Calculations on UAs2 [P4/nmm] with PBE+D3 yield a spin moment of U of 1.36 μB. Experiment gives it an ordered moment of 1.61 μB (for U, neutron diffraction).